(11-20) BaCuSi surface (space group P-6m2, No. 187), 10.3 Å thick film / HSE06 / work function φ 2.83 eV
(100) Mg<sub>6</sub>AgAl surface (space group I4/mmm, No. 139), 6.7 Å thick film / SG4 / work function φ 3.58 eV
TaPtS<sub>2</sub>Se<sub>2</sub>, chlorine substituting for selenium (next to 2 Pt and 1 Ta) in a sheet, 25% Cl-doped / LDA (remark: doubtful) / work function φ 5.47 eV
ZrPdSn (space group P63/mmc), (11-20) surface, 9.3 Å film / r2SCAN+D3(BJ) / work function φ 4.42 eV
(010) Y<sub>6</sub>GaTe<sub>5</sub> surface (space group C2/m, No. 12), 6.4 Å thick film / r2SCAN+D3(BJ)-ATM / work function φ 2.96 eV
(110) Zr<sub>2</sub>AuB<sub>2</sub> surface (space group Cmmm, No. 65), 6.1 Å thick film / r2SCAN+SOC / work function φ 3.17 eV
Ta7Cr6, (10-11) film, about 8 Å thick / MS1 / work function φ 4.03 eV
Sn<sub>2</sub>Te<sub>2</sub>Se, freestanding sheet / r2SCAN / work function φ 4.93 eV
(110) NbRhAl<sub>2</sub> surface (space group P4/mmm, No. 123), 4.1 Å thick film / LDA (remark: doubtful) / work function φ 4.51 eV
La2AlSi, (110) film, about 10 Å thick (on the ordered crystal's own axes), with Y for the outermost La / SG4 / work function φ 3.00 eV
(010) Sc<sub>2</sub>NiAs surface (space group Amm2, No. 38), 9.1 Å thick film / LDA / work function φ 4.04 eV
(100) Pt<sub>2</sub>CuGa surface (space group I4/mmm, No. 139), 7.9 Å thick film / r2SCAN+SOC / work function φ 4.96 eV
LiNi2Si (space group Fm-3m), (110) surface, 7.7 Å film / r2SCAN / work function φ 4.04 eV
TaW<sub>3</sub>, (010) slab, approx. thickness: 9 Å, orientation: {110} (parent cubic basis) / r2SCAN / work function φ 4.72 eV
(11-20) Pt<sub>2</sub>Ni<sub>3</sub>Sn<sub>4</sub> surface (space group P3m1, No. 156), 6.2 Å thick film / HSE06 / work function φ 4.63 eV
CoIn6Bi2 (space group P-62m), (10-10) surface, 6.9 Å film / r2SCAN+rVV10 / work function φ 4.30 eV